First-principles data

Crystal & Space group & Case & Method & Remark & Result \\
\hline
Mg2MnNi3(10-10) surface & #194 & film 4.2 angstroms in thickness & HISS & - & density of states within about 0.2 eV of the Fermi energy 0.397 states/eV per atom; spin polarization P close to the Fermi level -9.71 %; maximum site-projected spin moment 4.088 μB \\
Sc4IrPd3 & #123 & Li-for-Pd substitution (14-fold site), substitution level 1/12 & r²SCAN+rVV10+SOC & - & density of states within about 0.4 eV of the Fermi energy 0.610 states/eV per atom \\
LaRhIn2 & Cmcm & (001) surface, 11.9 Å film & HISS & doubtful: it includes the strain energy of another functional's geometry & E_surf 1.29 J/m^2 \\
V3Ni2Ir & #12 & - & r2SCAN & - & calculated electronic band gap 0.00 eV \\